[r2SCAN] SnAu4Sb in P1: elastic constant (C11) = 102 GPa, elastic constant (C12) = 87.4 GPa, elastic constant (C13) = 82.6 GPa, elastic constant (C22) = 129 GPa, elastic constant (C23) = 84.4 GPa, elastic constant (C33) = 101 GPa
[r2SCAN] CoNb2Si2 in C2/m: elastic constant (C11) = 356 GPa, elastic constant (C12) = 165 GPa, elastic constant (C13) = 114 GPa, elastic constant (C22) = 314 GPa, elastic constant (C23) = 136 GPa, elastic constant (C33) = 394 GPa
[r2SCAN] In3Pd2Ti2Sc in Amm2: elastic constant (C44) = 46.8 GPa, elastic constant (C55) = 54.8 GPa, elastic constant (C66) = 56.2 GPa
[r²SCAN+rVV10] Al2Mg2Se5 in P-3m1: elastic constant (C11) = 101 GPa, elastic constant (C12) = 35.8 GPa, elastic constant (C13) = 14.9 GPa, elastic constant (C33) = 53.9 GPa, elastic constant (C44) = 13.5 GPa, elastic constant (C14) = 1.8 GPa
[r2SCAN] Ta15Ru in Pm-3m: elastic constant (C11) = 289 GPa, elastic constant (C12) = 172 GPa, elastic constant (C44) = 59.7 GPa
[r2SCAN] Ga3Ta2Ti4C3 in C2/c: elastic constant (C44) = 134 GPa, elastic constant (C55) = 134 GPa, elastic constant (C66) = 132 GPa, elastic constant (C15) = 0.1 GPa, elastic constant (C25) = 0.0 GPa, elastic constant (C35) = -0.3 GPa
[r2SCAN] Zn6Au2Mg in C2/m: elastic constant (C46) = 24.4 GPa
[r²SCAN+rVV10] Hg2GeSe4 in I-4: elastic constant (C16) = 3.1 GPa
[r²SCAN+rVV10] BiSe2 in C2/m: elastic constant (C44) = 6.7 GPa, elastic constant (C55) = 18.8 GPa, elastic constant (C66) = 24.1 GPa, elastic constant (C15) = 2.7 GPa, elastic constant (C25) = -0.3 GPa, elastic constant (C35) = 3.8 GPa
[r2SCAN] MgCuGeO4 in Imma: elastic constant (C11) = 275 GPa, elastic constant (C12) = 66.8 GPa, elastic constant (C13) = 144 GPa, elastic constant (C22) = 350 GPa, elastic constant (C23) = 128 GPa, elastic constant (C33) = 229 GPa
[r2SCAN] RuTbSi in Pnma: elastic constant (C11) = 231 GPa, elastic constant (C12) = 94.8 GPa, elastic constant (C13) = 99.0 GPa, elastic constant (C22) = 209 GPa, elastic constant (C23) = 126 GPa, elastic constant (C33) = 171 GPa
[r2SCAN] RhLa2N3 in Immm: elastic constant (C44) = 83.0 GPa, elastic constant (C55) = 76.2 GPa, elastic constant (C66) = 63.3 GPa
[r2SCAN] Sc2Ca2Sb2O in I4/mmm: elastic constant (C11) = 124 GPa, elastic constant (C12) = 56.8 GPa, elastic constant (C13) = 40.7 GPa, elastic constant (C33) = 92.1 GPa, elastic constant (C44) = 37.6 GPa, elastic constant (C66) = 43.2 GPa
[r2SCAN] AgIrSrGe in P4/nmm: elastic constant (C11) = 132 GPa, elastic constant (C12) = 49.7 GPa, elastic constant (C13) = 38.0 GPa, elastic constant (C33) = 69.2 GPa, elastic constant (C44) = 8.5 GPa, elastic constant (C66) = 62.8 GPa
[r2SCAN] W3B in Cmcm: elastic constant (C11) = 502 GPa, elastic constant (C12) = 247 GPa, elastic constant (C13) = 227 GPa, elastic constant (C22) = 465 GPa, elastic constant (C23) = 306 GPa, elastic constant (C33) = 471 GPa
[r2SCAN] Zn4Pd3Co in P4/mmm: elastic constant (C11) = 222 GPa, elastic constant (C12) = 104 GPa, elastic constant (C13) = 146 GPa, elastic constant (C33) = 166 GPa, elastic constant (C44) = 94.5 GPa, elastic constant (C66) = 67.9 GPa